| Compound | System | Method | Remark | Result |
|---|---|---|---|---|
| surface reaction BH3_ads → BH2_ads + H_ads on Mo(110) with 8.9 × 10¹⁴ cm⁻² of preadsorbed Cl | surface cell area 1.12 nm² | rev-vdW-DF2 | this method missed its lab check on clean surfaces' barriers; the layer rearranges into a higher form than its reference, and a lower one may exist | reaction barrier measured from the adsorbed reactant 0.32 eV; reverse barrier referenced to the products adsorbed separately 0.56 eV |
| AlH(CH3)2I(ads) → AlH(CH3)2(ads) + I(ads) on Al-terminated Al3Ti(110) | - | r²SCAN+rVV10//rev-vdW-DF2 | the same calculation in rev-vdW-DF2 missed its lab check; a bond is so stretched that an adsorbate may be little more than its pieces; the path may not begin at the reactant's pose | reaction barrier measured from the adsorbed reactant 0.09 eV |
| bond scission of adsorbed CHNH2 that gives NH2* and CH* on the Si-terminated (110) surface of Mo3Si | - | optB88-vdW//rev-vdW-DF2 | the same calculation in rev-vdW-DF2 missed its lab check | reaction barrier measured from the adsorbed reactant 0.98 eV |
| splitting of adsorbed CH3NH into adsorbed CH3N and one hydrogen adatom on the nitrogen-terminated (10-11) plane of epsilon-phase TaN | - | optB88-vdW//rev-vdW-DF2 | the same calculation in rev-vdW-DF2 missed its lab check | reaction barrier measured from the adsorbed reactant 0.87 eV |
| reaction Ni(acac)* → Ni* + acac* on Al/Ni-terminated NiAl(110) precovered with 12.8 Al per nm² | 0.94 nm² cell, acac: acetylacetonate | rev-vdW-DF2 | this method missed its lab check on clean surfaces' barriers; an adsorbed state may be short-lived | reaction barrier measured from the adsorbed reactant 0.10 eV |
| Al(CH3CH(CH2)CH3)2Cl* → Al(CH3CH(CH2)CH3)2* + Cl* on the Al-terminated θ-CuAl2(001) surface | - | rev-vdW-DF2 | this method missed its lab check | reaction barrier measured from the adsorbed reactant 0.32 eV; energy of the activated complex relative to the reactant in the gas phase -1.31 eV |
| Ru(C2H5)(ads) → Ru(CH3CH)(ads) + H(ads) on the Ru(10-15) surface | - | optB88-vdW//rev-vdW-DF2 | the same calculation in rev-vdW-DF2 missed its lab check | reaction barrier measured from the adsorbed reactant 0.41 eV |
| CH3C(N)NC(CH2)CHO(ads) → CH3C(N)NC(CH2)CO(ads) + H(ads) on the Cu(111) surface | - | r²SCAN+rVV10//rev-vdW-DF2 | the same calculation in rev-vdW-DF2 missed its lab check | reaction barrier measured from the adsorbed reactant 1.04 eV |
| elementary step SiI3N(CH3)2* + * → N(CH3)2* + SiI3* on tetragonal WSi2(112) with Si termination | - | rev-vdW-DF2 | this method missed its lab check; only an estimate, as no saddle converged; further bonds break past the saddle | reaction barrier measured from the adsorbed reactant 0.25 eV; energy of the activated complex relative to the reactant in the gas phase -0.96 eV |
| reaction Ir(EtCp)(cod)* → Ir(cyclo[CCH2CH2CHCHCH2CH2CH])(EtCp)* + H* on Ir(111) precovered with 7.4 O per nm² | 1.61 nm² cell, cod: 1,5-cyclooctadiene | r²SCAN+rVV10//rev-vdW-DF2 | the same calculation in rev-vdW-DF2 missed its lab check on clean surfaces' barriers; includes a transfer of charge that depends on the cell, and is probably overstated | reaction barrier measured from the adsorbed reactant 1.07 eV |
| Ni(C2H5)Cl* → NiCl* + C2H5* on Ni(111) | - | optB88-vdW//rev-vdW-DF2 | the same calculation in rev-vdW-DF2 missed its lab check | reaction barrier measured from the adsorbed reactant 0.47 eV |
| the reaction SiClOC(CH3)(CHC(CH3)(O))* → acac* + SiCl* on Si-terminated IrSi(011) (axes b < a < c) | acac: acetylacetonate | rev-vdW-DF2 | this method missed its lab check | reaction barrier measured from the adsorbed reactant 1.25 eV |
| the reaction cyclo[CH2CH2CH2CH2CH2]* → cyclo[CH2CH2CH2CH2CH]* + H* on Si-terminated NbSi2(10-12) | - | rev-vdW-DF2 | this method missed its lab check | reaction barrier measured from the adsorbed reactant 1.26 eV; energy of the activated complex relative to the reactant in the gas phase 0.83 eV |
| CH2CHCHCO(ads) → CHCHCHCO(ads) + H(ads) on the Rh(211) surface | - | optB88-vdW//rev-vdW-DF2 | the same calculation in rev-vdW-DF2 missed its lab check | reaction barrier measured from the adsorbed reactant 0.71 eV; energy of the activated complex relative to the reactant in the gas phase -2.35 eV |
| splitting of Co(PF2)(PF3)* into Co(PF2)* + PF3* on the mixed aluminum/cobalt-terminated CoAl(110) surface | - | rev-vdW-DF2 | this method missed its lab check; the saddle has no imaginary mode on a rigid slab; an earlier saddle may be higher | reaction barrier measured from the adsorbed reactant 0.19 eV |
| formation of Al(N(CH3)2)* and one Cl adatom from Al(N(CH3)2)Cl* on the Al-terminated (110) surface of γ-phase TiAl | - | rev-vdW-DF2 | this method missed its lab check | reaction barrier measured from the adsorbed reactant 0.81 eV |
| CH2CH(ads) → CH2C(ads) + H(ads) on the W(110) surface | - | optB88-vdW//rev-vdW-DF2 | the same calculation in rev-vdW-DF2 missed its lab check | reaction barrier measured from the adsorbed reactant 0.66 eV |
| reaction cyclo[CH(Si)CHCHCHCH]* → (Cp)* + Si* on Ni/Si-terminated NiSi(111) | - | optB88-vdW//rev-vdW-DF2 | the same calculation in rev-vdW-DF2 missed its lab check | reaction barrier measured from the adsorbed reactant 0.39 eV |
| the reaction cyclo[CH(SiH)CHCHCHCH]* → cyclo[CH(Si)CHCHCHCH]* + H* on Co/Si-terminated CoSi2(110) | - | rev-vdW-DF2 | this method missed its lab check; the saddle has no imaginary mode on a rigid slab | reaction barrier measured from the adsorbed reactant 0.45 eV |
| dissociation of SiBr4* into SiBr3* and Br* on the Si-terminated HfSi(210) surface (lattice parameters b < c < a) | - | rev-vdW-DF2 | this method missed its lab check | reaction barrier measured from the adsorbed reactant 0.11 eV; energy of the activated complex relative to the reactant in the gas phase -0.80 eV |
| the reaction CH3C(O)CHC(CH2)O* → CH2C(O)CHC(CH2)O* + H* on Si-terminated PtSi(011) (axes b < a < c) | - | RPBE//rev-vdW-DF2 | the barrier may be too low, as DFT didn't follow the whole path | reaction barrier measured from the adsorbed reactant 0.80 eV |
| bond scission of adsorbed RuO3(OH) that gives RuO3* and OH* on the Al-terminated (100) surface of RuAl | - | optB88-vdW//rev-vdW-DF2 | the same calculation in rev-vdW-DF2 missed its lab check | reaction barrier measured from the adsorbed reactant 0.33 eV |
| Al–Cl bond cleavage in Al(acac)Cl* giving Al(acac)* + Cl* on IrAl(110) with Al/Ir termination | acac: acetylacetonate | rev-vdW-DF2 | this method missed its lab check | reaction barrier measured from the adsorbed reactant 0.86 eV |
| the reaction SiHCl3* → SiCl3* + H* on Mo/Si-terminated tetragonal MoSi2(110) | - | RPBE//rev-vdW-DF2 | the saddle is mainly another motion than the bond's breaking | reaction barrier measured from the adsorbed reactant 0.21 eV; energy of the activated complex relative to the reactant in the gas phase -0.46 eV |
| TaF3(ads) → TaF2(ads) + F(ads) on Al-terminated Al3Ta(110) | - | RPBE//rev-vdW-DF2 | - | reaction barrier measured from the adsorbed reactant 0.27 eV; energy of the activated complex relative to the reactant in the gas phase -2.11 eV |
| the reaction Mo(NH)F4* → Mo(NH)F3* + F* on Mo/N-terminated β-Mo2N(001) | - | r²SCAN+rVV10//rev-vdW-DF2 | the same calculation in rev-vdW-DF2 missed its lab check | reaction barrier measured from the adsorbed reactant 0.70 eV |
| the reaction Ni(CH2CHCH)(Cp)* → Ni(Cp)* + CH2CHCH* on Ni-terminated δ-Ni2Si(100) (axes b < a < c) | - | RPBE//rev-vdW-DF2 | - | reaction barrier measured from the adsorbed reactant 0.35 eV |
| decomposition of adsorbed Al(CH3CH(CH2)CH3)3I to adsorbed Al(CH3CH(CH2)CH3)2I and adsorbed CH3CH(CH2)CH3 on Al3Sc(111) terminated by both Al and Sc | - | rev-vdW-DF2 | this method missed its lab check; an adsorbate has partly split | reaction barrier measured from the adsorbed reactant 0.50 eV |
| formation of iPr-amd* and SiH* from SiHN(C(CH3)(NCH(CH3)2))(CH(CH3)2)* on the NiSi2(111) surface terminated by Si atoms | iPr-amd: N,N'-diisopropylacetamidinate | optB88-vdW//rev-vdW-DF2 | the same calculation in rev-vdW-DF2 missed its lab check; the saddle has no imaginary mode on a rigid slab; the saddle is mainly another motion than the bond's breaking | reaction barrier measured from the adsorbed reactant 0.67 eV |
| elementary step cyclo[CH(SiH)CHCHCHCH]* → cyclo[CH(Si)CHCHCHCH]* + H* on ScSi(010) (Sc/Si termination, lattice parameters c < a < b) | - | optB88-vdW//rev-vdW-DF2 | the same calculation in rev-vdW-DF2 missed its lab check; the program warned about an electronic state | reaction barrier measured from the adsorbed reactant 0.48 eV |
| reaction cyclo[CH(SiH2)CHCHCHCH]* → cyclo[CH(SiH)CHCHCHCH]* + H* on Si-terminated C49-TiSi2(021) (axes a < c < b) | - | rev-vdW-DF2 | this method missed its lab check; the saddle has no imaginary mode on a rigid slab; the surface itself rearranges; the barrier may be too low, as DFT didn't follow the whole path | reaction barrier measured from the adsorbed reactant 0.39 eV |
| the reaction Ti(CH3CH(CH3)O)N* → Ti(CH3CH(CH3)O)* + N* on N/Ti-terminated TiN(100) | - | r²SCAN+rVV10//rev-vdW-DF2 | the same calculation in rev-vdW-DF2 missed its lab check | reaction barrier measured from the adsorbed reactant 3.47 eV |